{"compound": "Zr2Zn3Al2Sn", "space_group": "#22", "method": "DFT (LDA)", "remark": "doubtful: it includes the strain energy of another functional's geometry", "energy of mixing ΔE_mix (reference states: Zr2Zn3Al3 and Zr2Zn3Sn3, both in space group Pmmm) [meV/atom]": -23.05}